formula, symmetry, method, remark, result
CaAuIn, P-62m, DFT (r2SCAN), -, N(E_F) with SOC 0.50 per eV per atom
Rb3PmTb2Se6, C2/m, r2SCAN+rVV10, 4f levels left out, energy above the convex hull 1 meV/atom; density ρ 5.37 g/cc
C16H17N3O4, P-1, r2SCAN+rVV10, -, NN H–O separation 0.99 angstrom; NN H–N separation 1.04 angstrom; NN C–H separation 1.08 angstrom; NN C–O separation 1.23 angstrom; NN O–N separation 1.23 angstrom; NN C–N separation 1.29 angstrom
Co3Ir2, C2/m, DFT (r2SCAN), -, ε_2 at 0.5 eV excluding the intraband (Drude) term 120; ε_2 at 0.75 eV excluding the intraband (Drude) term 59; ε_2 at 1 eV excluding the intraband (Drude) term 44; ε_2 at 1.25 eV excluding the intraband (Drude) term 40; ε_2 at 1.5 eV excluding the intraband (Drude) term 35; ε_2 at 2 eV excluding the intraband (Drude) term 32
C10H11Br3N4NiO, P-1, r2SCAN+rVV10 shifted to the HSE06 gap, -, principal index of refraction at λ = 589 nm with vibration direction 23° from c 1.63; refractive index at 589 nm for light polarized at 30° to b 1.88; index of refraction at 29° to the a-axis for a wavelength of 589 nm 1.97
Ba2Au3ZnBi4, P-4m2, r2SCAN+rVV10, -, reflectivity at 450 nm 50 %; reflectivity at 550 nm 50 %; reflectivity at 633 nm 51 %; reflectivity at 650 nm 52 %
Cs2InAmI6, Fm-3m, r2SCAN+rVV10, -, atomic volume 48.1 Å³/atom
LaAg2IrO6, P2_1/c, hybrid DFT (HSE06), -, calculated min. direct gap 0.26 eV
CeCoGe, P4/nmm, DFT (r2SCAN), -, elastic constant C11 134 GPa; elastic constant C12 26.5 GPa; elastic constant C13 50.2 GPa; elastic constant C33 113 GPa; elastic constant C44 14.1 GPa; elastic constant C66 71.5 GPa
La2MgNi, P4/mmm, DFT (r2SCAN), -, atomic volume 26.8 Å³/atom
Ga2SbS4, P4/nnc, DFT (r2SCAN), -, modulus of the sulfur nuclear quadrupole coupling e²Qq/h 10.7 MHz; maximum sulfur nuclear quadrupole resonance (NQR) frequency 5.44 MHz
Zr2PdPtCu2Al2, P-4m2, DFT (r2SCAN), -, incompressibility 159 GPa
CuGe3Se4, Pmn2_1, DFT (r2SCAN), -, density of states at the Fermi level 0.20 per eV per atom
Sc8Ni2In, C2/m, DFT (r2SCAN), -, density of states at the Fermi level 0.84 per eV per atom
TiP-type zirconium monoarsenide, -, DFT (r2SCAN), -, "4d-projected electron count per Zr site in the occupied bands 3.1; zirconium 4d band centre (filled states only, Fermi level at zero) -3.06 eV; 4s-projected electron count per As site in the occupied bands 1.5; arsenic 4s band centre (filled states only, Fermi level at zero) -11.73 eV; 4p-projected electron count per As site in the occupied bands 3.8; arsenic 4p band centre (filled states only, Fermi level at zero) -3.80 eV"
NbIr4Al5, P4/mmm, DFT (r2SCAN), -, atomic volume 14.1 Å³/atom
Rb3SbSe4, Pnma, r2SCAN+rVV10, -, energy separation ΔE to the next valence band 0.00 eV
Cs2SrMnBr6, P-3m1, hybrid DFT (HSE06), -, calculated band gap 4.61 eV
Mn3Fe2RhAs3, Amm2, DFT (r2SCAN), -, avg. Bader vol. (Mn) 11.1 Å³; avg. Bader vol. (Fe) 11.9 Å³; avg. Bader vol. (Rh) 16.6 Å³; avg. Bader vol. (As) 17.2 Å³
Ta2OTe4Br10, P-1, r2SCAN+rVV10, -, elastic constant C44 13.2 GPa; elastic constant C55 6.1 GPa; elastic constant C66 8.7 GPa; elastic constant C14 -4.9 GPa; elastic constant C15 4.5 GPa; elastic constant C16 -6.5 GPa
Pr2GeBr2, P-3m1, r2SCAN+rVV10, -, energy separation ΔE to the next valence band 0.00 eV
LaAgSi, P63mc, DFT (r2SCAN), -, shear modulus 45.1 GPa; Young's modulus of elasticity 114 GPa; lateral contraction ratio ν 0.26; density ρ 6.43 g/cc; bulk modulus (K) 77.1 GPa; universal anisotropy 0.26
VRh5Ir6, Immm, DFT (r2SCAN), -, ε_2 at 0.5 eV excluding the intraband (Drude) term 278; ε_2 at 0.75 eV excluding the intraband (Drude) term 126; ε_2 at 1 eV excluding the intraband (Drude) term 83; ε_2 at 1.25 eV excluding the intraband (Drude) term 60; ε_2 at 1.5 eV excluding the intraband (Drude) term 52; ε_2 at 2 eV excluding the intraband (Drude) term 40
BaMg2FeH8, P-3m1, DFT (r2SCAN), -, shear modulus 42.9 GPa; Young's modulus of elasticity 102 GPa; lateral contraction ratio ν 0.19; density ρ 3.37 g/cc; bulk modulus (K) 55.1 GPa; universal anisotropy 0.16
Ca2RuSbO6, P2_1/c, hybrid DFT (HSE06), -, largest unsigned sphere-projected magnetic moment among ruthenium sites 0.65 μ_B
HfMnAl2, P4/mmm, DFT (r2SCAN), -, reflectivity at 450 nm 47 %; reflectivity at 550 nm 51 %; reflectivity at 633 nm 55 %; reflectivity at 650 nm 55 %
NaBrF6, R-3, hybrid DFT (HSE06), -, calculated min. direct gap 5.36 eV; calculated band gap including spin-orbit coupling 5.18 eV; calculated smallest direct gap including spin–orbit coupling (SOC) 5.19 eV
C18H8Ag3N3O3, C2/c, r2SCAN+rVV10, -, effective mass of holes at an angle of 33° to [101] 1.6 m_e; hole eff. mass (b direction) 2.6 m_e; effective mass of holes at an angle of 19° to [10−1] 5.8 m_e
strontium bismuth tantalum oxide (SrBi2Ta2O9), Aea2, DFT (r2SCAN), -, avg. Bader vol. (Sr) 15.3 Å³; avg. Bader vol. (Bi) 19.9 Å³; avg. Bader vol. (Ta) 9.0 Å³; avg. Bader vol. (O) 13.6 Å³
C14H11CsO4, C2/c, r2SCAN+rVV10, -, hole mass 10° off the c-axis 4.5 m_e; hole eff. mass (b direction) 4.6 m_e; hole mass 10° off the bc-plane normal 18 m_e
Sr2Ag3GaSn4, P-4m2, DFT (r2SCAN), -, ε′(633 nm) 0.99; imaginary part of the dielectric constant at a wavelength of 633 nm 20
Ca5MgS6, C2/m, DFT (r2SCAN), -, elastic constant C46 6.7 GPa